Within LAK, trigonal Zr₄Fe₆AlSb [P3̄m1, no. 164] (spins ferromagnetic) is found to have a magnetic moment of 0.7 μB per atom.

Within optB88-vdW, hexagonal ordered Mo₀.₅W₀.₅S₂ [P6̄m2, no. 187] (+0.8% biaxial strain in the (0001) plane) is found to have an electron effective mass of 0.69 electron masses.